Calculated properties

In3S4 in C2/m
functional: PET-OMat-S (machine-learned potential)
bulk modulus B: 42 GPa

Pd2GaPb3 in Fmm2
functional: PET-OMAD-S (machine-learned potential)
bulk modulus B: 75 GPa

HfPdAuAl in F-43m
functional: DFT (PBEsol)
bulk modulus B: 166 GPa

LaAu2Li2 in I4/mmm
functional: MACE-MPA-0 (machine-learned potential)
bulk modulus B: 46 GPa